Calculated properties

Q: What does r²SCAN give for Fe_Ga at the As core of the 90° Shockley partial dislocation in GaAs (F4̄3m, cubic) (Burgers vector 1/6⟨112⟩, line along ⟨110⟩, glide plane (111), core structure: glide set, with the double-period reconstruction, one defect per 16.0 Å of line) (remark: this method missed its lab check in Si; includes the potential of a charged line, which depends on the cell)?
A: The binding energy to the dislocation (positive if they attract, Fermi level 0.2 eV above the valence band) is 0.46 eV and the binding energy to the dislocation (positive if they attract, Fermi level 0.82 eV above the valence band) is 0.75 eV.

Q: What does PBE0-D3(BJ)//ωB97X-D3(BJ) give for formation of the N₂⁺ fragment ion via e⁻ + Cu(N₂) → Cu + N₂⁺ + 2e⁻ in the gas phase (remark: not checked against measurements)?
A: The thermochemical threshold energy at 0 K is 15.75 eV.